Computed values

PdAg₂Au₂ (#47), 1/1 superlattice by optB86b-vdW → electronic DOS in a window of about ±0.4 eV centered on the Fermi energy 0.320 states/eV per atom
Fe₂PtNi₃ (#123) by LDA → electronic DOS in a window of about ±0.4 eV centered on the Fermi energy 1.166 states/eV per atom, electron spin polarization in an energy window around E_F -31.76 %, largest local magnetic moment (spin contribution) 2.644 μB
Ba₂AgIrS₄ (#12), 1/1 superlattice by LDA → electronic DOS in a window of about ±0.4 eV centered on the Fermi energy 0.774 states/eV per atom
Cu₅In (#189) by PBEsol → electronic DOS in a window of about ±0.4 eV centered on the Fermi energy 0.296 states/eV per atom
Ta₆WIr₅ (#65) by PBEsol+SOC → electronic DOS in a window of about ±0.4 eV centered on the Fermi energy 0.912 states/eV per atom
Fe₂CoNi₂Ir₇ (#35), 2/2 superlattice by r2SCAN → electronic DOS in a window of about ±0.4 eV centered on the Fermi energy 1.031 states/eV per atom, electron spin polarization in an energy window around E_F -5.66 %, largest local magnetic moment (spin contribution) 3.176 μB
ZrIr₂Si (#63) by r2SCAN → electronic DOS in a window of about ±0.4 eV centered on the Fermi energy 0.543 states/eV per atom
NbAg (#67) by PBEsol → electronic DOS in a window of about ±0.4 eV centered on the Fermi energy 0.652 states/eV per atom